With LAK on r2SCAN geometries, we obtain for an In atom (bonded to 5 O at 2.13 to 2.20 Å) in amorphous In-Ga-O with In:Ga = 3:1 (undefected host, quenched structure no. 1) (remark: such values missed their lab check, which had only other elements; a learned potential made the glass) a quadrupole coupling C_Q of ¹¹⁵In of 159 MHz.